When AgNb(AsO4)2 (P-3m1, #164) is calculated with r²SCAN (remark: has imaginary modes), the optical dielectric constant is 4.02, the refractive index n is 2.01, the linear birefringence is 0.014, the optical reflectivity at photon energies below E_g is 0.112, the electronic contribution to the polarizability is 20.0 Å³ per formula unit and the highest LO frequency of the IR-active modes is 1015 cm⁻¹. When Fe(NH3)2C2O4 (C2/c, #15) is calculated with HSE06, the optical dielectric constant is 2.38, the refractive index n is 1.54, the linear birefringence is 0.106, the optical reflectivity at photon energies below E_g is 0.046 and the electronic contribution to the polarizability is 11.6 Å³ per formula unit. When Ba2Zr6BCl17 (I4/m, #87) is calculated with r2SCAN and r2SCAN+rVV10, the optical dielectric constant is 4.30, the lattice contribution to the static dielectric constant is 4.50, the refractive index n is 2.07, the linear birefringence is 0.060, the optical reflectivity at photon energies below E_g is 0.122 and the electronic contribution to the polarizability is 80.5 Å³ per formula unit. We ran r2SCAN+U and HSE06 on Sr4MnSn3O12 (strontium manganese tin oxide) (Im-3m, #229) (remark: has imaginary modes) and found that its optical dielectric constant is 4.30, its refractive index n is 2.07, its linear birefringence is 0.000, its optical reflectivity at photon energies below E_g is 0.122, its electronic contribution to the polarizability is 32.0 Å³ per formula unit and its highest LO frequency of the IR-active modes is 827 cm⁻¹. When Ba2SrSi6O12N2 (P-3, #147) is calculated with r²SCAN, the optical dielectric constant is 2.93, the lattice contribution to the static dielectric constant is 6.82, the refractive index n is 1.71, the linear birefringence is 0.001, the optical reflectivity at photon energies below E_g is 0.069 and the electronic contribution to the polarizability is 29.1 Å³ per formula unit. We ran r²SCAN on SrSi7P10 (P1) and found that its optical dielectric constant is 10.2, its lattice contribution to the static dielectric constant is 6.47, its refractive index n is 3.19, its linear birefringence is 0.104, its optical reflectivity at photon energies below E_g is 0.273 and its electronic contribution to the polarizability is 65.9 Å³ per formula unit. When LiYP4O12 (C2/c, #15) is calculated with r²SCAN, the optical dielectric constant is 2.60, the lattice contribution to the static dielectric constant is 3.67, the refractive index n is 1.61, the linear birefringence is 0.020, the optical reflectivity at photon energies below E_g is 0.055 and the electronic contribution to the polarizability is 18.4 Å³ per formula unit. When WMo2Se6 (tungsten molybdenum selenide) (P3m1, #156) is calculated with r2SCAN and r2SCAN+rVV10, the optical dielectric constant is 11.9, the lattice contribution to the static dielectric constant is 0.23, the refractive index n is 3.44, the linear birefringence is 1.478, the optical reflectivity at photon energies below E_g is 0.303 and the electronic contribution to the polarizability is 35.8 Å³ per formula unit. When Y2SnS4 (yttrium tin sulfide) (C2/m, #12) is calculated with HSE06, the optical dielectric constant is 6.78, the refractive index n is 2.60, the linear birefringence is 0.248, the optical reflectivity at photon energies below E_g is 0.198 and the electronic contribution to the polarizability is 28.7 Å³ per formula unit. We ran HSE06 on MoOF3 (Cm, #8) and found that its optical dielectric constant is 4.31, its refractive index n is 2.08, its linear birefringence is 0.784, its optical reflectivity at photon energies below E_g is 0.122 and its electronic contribution to the polarizability is 7.76 Å³ per formula unit. When Ba3(BO3)P (P63/mmc, #194) is calculated with r²SCAN, the optical dielectric constant is 4.70, the lattice contribution to the static dielectric constant is 10.1, the refractive index n is 2.17, the linear birefringence is 0.025, the optical reflectivity at photon energies below E_g is 0.136 and the electronic contribution to the polarizability is 23.6 Å³ per formula unit. When CaCuAs (calcium copper arsenide) (P63/mmc, #194) is calculated with r²SCAN, the optical dielectric constant is 12.6, the lattice contribution to the static dielectric constant is 8.13, the refractive index n is 3.55, the linear birefringence is 0.492, the optical reflectivity at photon energies below E_g is 0.315 and the electronic contribution to the polarizability is 11.3 Å³ per formula unit. We ran r2SCAN+U and HSE06 on Rb2Co2O3 (rubidium cobalt oxide) (Pnma, #62) (remark: has imaginary modes) and found that its optical dielectric constant is 3.25, its refractive index n is 1.80, its linear birefringence is 0.263, its optical reflectivity at photon energies below E_g is 0.082, its electronic contribution to the polarizability is 14.6 Å³ per formula unit and its highest LO frequency of the IR-active modes is 764 cm⁻¹. When β-CrAsO4 is calculated with r2SCAN+U and HSE06, the optical dielectric constant is 3.85, the lattice contribution to the static dielectric constant is 4.94, the refractive index n is 1.96, the linear birefringence is 0.020, the optical reflectivity at photon energies below E_g is 0.106 and the electronic contribution to the polarizability is 7.85 Å³ per formula unit. We ran r2SCAN and r2SCAN+rVV10 on alpha-Cs3Sb2Cl9 (P-3m1, #164) and found that its optical dielectric constant is 3.58, its lattice contribution to the static dielectric constant is 7.16, its refractive index n is 1.89, its linear birefringence is 0.013, its optical reflectivity at photon energies below E_g is 0.095 and its electronic contribution to the polarizability is 49.6 Å³ per formula unit. When TiOF2 (C2221, #20) is calculated with r2SCAN and r2SCAN+rVV10, the optical dielectric constant is 3.69, the lattice contribution to the static dielectric constant is 19.1, the refractive index n is 1.92, the linear birefringence is 0.286, the optical reflectivity at photon energies below E_g is 0.099 and the electronic contribution to the polarizability is 5.46 Å³ per formula unit.